evGW0@r2SCAN gives KLiMg2Bi2 (P4mm) a computed Eg of 1.12 eV.
r²SCAN predicts that GaBP2 (P3m1) (remark: without LO-TO splitting) has an ω_max(Γ) of 741 cm-1.